Simulation summary

According to DD-PBE0 on HSE06 geometries, the complex formed by Y on the Zr site and F on the O site in monoclinic ZrO2 (charge -1, spin 1/2, on the O site with 3 Zr at a mean 2.09 Å, about C1 symmetry, nucleus: Zr with 6 O at 2.09 to 2.30 Å and 1 F at 2.18 Å, with the most spin) (remark: hardly checked against measurements for such a metal; the orbital term is left out, and may be large; the isotropic part lacks core polarization) has a Zr-91 spin-dipolar hyperfine constant A_dip (A∥ = A_iso + 2A_dip) of -10.7 MHz.